[PET-OMat-S (machine-learned potential)] In2GaBAlSb5 (C2): Voigt–Reuss–Hill shear modulus = 24.90 GPa, Hill Young's modulus E_H = 63.57 GPa, largest normal-mode wavenumber at the simulation cell's Brillouin-zone center = 463.8 cm⁻¹, mixing energy relative to In2Ga2AlSb5 and In2B2AlSb5 in the C2221 structure = -8.682 meV per atom, Poisson's ratio (Voigt–Reuss–Hill average) = 0.276, empirically estimated Vickers hardness = 3.760 GPa
[RPBE] trigonal Sn2CuAu (P-3m1): mean atomic volume = 22.4 Å³/atom